First-principles data

Q: What does PET-OMat-S (machine-learned potential) give for GaAl2AsBi2 [P3m1]?
A: The formation energy is -0.02 eV per atom.

Task: estimate the RPA@r²SCAN result for trigonal Se4 Sn2 Ta1 Te2 [P3m1, #156].
Answer: formation energy -0.40 eV per atom

Q: What does r²SCAN give for tetragonal Au1 Ba1 Ca2 La1 [P4/mmm, #123]?
A: The formation energy is -0.32 eV per atom.

Task: estimate the r²SCAN+D4+SOC result for monoclinic Ga1 La1 Si1 [C2/m, #12].
Answer: formation energy -0.64 eV per atom

Q: What does r²SCAN give for orthorhombic Cd1 Mg2 Se2 Te2 Zn1 [Pmm2, #25]?
A: The formation energy is -0.94 eV per atom.

Q: What does LDA give for tetragonal Cu1 Ge1 In2 Sr1 [I4mm, #107]?
A: The formation energy is -0.40 eV per atom.

Task: estimate the MS-B86bl result for Hf2SnSe6 [R-3] (remark: doubtful: it includes the strain energy of another functional's geometry).
Answer: formation energy -0.92 eV per atom

Task: estimate the OFR2 result for NbRuRhAl [P4mm].
Answer: formation energy -0.62 eV per atom

Q: What does HSE give for trigonal strontium metatantalate [P-31m, #162]?
A: The formation energy is -3.14 eV per atom.

Q: What does vdW-DF2 give for hexagonal Se2 Sn1 Zn1 [P63mc, #186]?
A: The formation energy is -0.49 eV per atom.

Task: estimate the r²SCAN+SOC result for monoclinic Cs1 Li2 Rb1 S4 Zn2 [C2, #5].
Answer: formation energy -1.30 eV per atom

Q: What does r²SCAN give for AgCu2AsS4 [I-42m]?
A: The formation energy is -0.26 eV per atom.

Q: What does MACE-MPA-0 (machine-learned potential) give for Eu3Mg2Cu2P4 [P-3m1]?
A: The formation energy is -0.94 eV per atom.

Task: estimate the r²SCAN result for CaBi2S4 [C2/m].
Answer: formation energy -1.03 eV per atom

Q: What does GGA-PBEsol give for Ba2SrAg [P4/mmm]?
A: The formation energy is -0.11 eV per atom.

Q: What does r²SCAN+SOC give for Zr2WMo [P4mm]?
A: The formation energy is 0.06 eV per atom.

Task: estimate the GGA-PBEsol result for monoclinic In2 O5 Sr2 [C2/m, #12].
Answer: formation energy -2.14 eV per atom

Q: What does GGA-PBEsol give for SrRh2As2 [P3221]?
A: The formation energy is -0.79 eV per atom.

Task: estimate the HSE result for Rb2PbAs2 [Ibam].
Answer: formation energy -0.33 eV per atom

Q: What does PET-MAD-S 1.6 (machine-learned potential) give for NaRbKAs [F-43m]?
A: The formation energy is -0.28 eV per atom.

Q: What does PET-MAD-S 1.6 (machine-learned potential) give for ZrTiNb2Si2 [P4mm]?
A: The formation energy is -0.67 eV per atom.

Q: What does LDA give for rhombohedral Hf3 Mg2 [R-3m, #166] (remark: doubtful: it includes the strain energy of another functional's geometry)?
A: The formation energy is 0.23 eV per atom.

Task: estimate the LDA result for monoclinic Ba5 S6 Sn1 [C2/m, #12] (remark: doubtful: it includes the strain energy of another functional's geometry).
Answer: formation energy -1.92 eV per atom

Q: What does HSE give for K2NiF4-type rubidium tetrafluorozincate?
A: The formation energy is -2.72 eV per atom.

Q: What does MACE-MPA-0 (machine-learned potential) give for Fe3Al2Sn [P-3m1]?
A: The formation energy is -0.09 eV per atom.

Task: estimate the HSE result for monoclinic B2 Ba1 Cd1 O6 Sr1 [Cm, #8].
Answer: formation energy -2.55 eV per atom

Task: estimate the PET-OMat-S (machine-learned potential) result for CoPt3 [R-3m].
Answer: formation energy -0.06 eV per atom

Q: What does r²SCAN give for tetragonal Al4 Ga1 In3 [P4/mmm, #123]?
A: The formation energy is 0.19 eV per atom.

Task: estimate the LDA result for GaSeI [C2/m] (remark: doubtful: it includes the strain energy of another functional's geometry).
Answer: formation energy -0.63 eV per atom

Q: What does LDA give for Sr2Pb2Ge2Sb3As [Cm] (remark: doubtful: it includes the strain energy of another functional's geometry)?
A: The formation energy is -0.36 eV per atom.

Task: estimate the HSE result for orthorhombic Pd1 Pt1 Sc1 Y1 [Amm2, #38] (remark: doubtful: it includes the strain energy of another functional's geometry).
Answer: formation energy -1.20 eV per atom

Task: estimate the r²SCAN result for monoclinic I4 In1 Na2 Tl1 [P2/m, #10].
Answer: formation energy -1.16 eV per atom